TiNbN<sub>2</sub> in P-3m1, #164
functional: PET-MAD-S 1.6 (machine-learned potential)
atomic volume: 10.1 Å³ per atom